DFT results

Co$_{2}$Pt$_{3}$ (001) (I4/mmm) (outermost layer Pt, subsurface Co) was studied in r²SCAN, where its workfunction equals 5.17 eV.